LaYAl₂O₆ [R32], +2.4% [11-20] uniaxial strain
functional: r²SCAN
remark: doubtful: the cells may differ in a second way, such as a distortion that only some of them made, so their differences needn't come from the stated change
electron effective mass: 1.03 m_e

CeAgCuGe2 [I-4m2]
functional: GGA-PBE
remark: doubtful
D(E) averaged from about 0.2 eV below to about 0.2 eV above E_F: 1.542 states/eV per atom
spin polarisation near the Fermi level: 78.44 %